Simulation summary

Q: What does ωB97X-D3(BJ) give for the initial complex of SiH₂F₂ with BH₃ on the gas-phase ligand-exchange pathway to SiH₃F + BH₂F (calculated as a singlet)?
A: The H-B Mayer bond order (extra bond between the reactants) is 0.62 and the Hirshfeld group charge Q of the atoms originating from the first reactant is 0.06 e.